First-principles data

## Hf4MgC2As [P-6m2], uniaxial strain ∥ [0001]: +1.6%
r2SCAN results
a: 3.333 Å
unit-cell parameter c: 14.29 Å
mass density: 10.11 g/cm3
average distance from each atom to its closest neighbor: 2.473 Å
distance from magnesium to the closest atom in its first coordination shell: 3.333 Å
longest Mg–neighbour distance in the first coordination sphere: 3.333 Å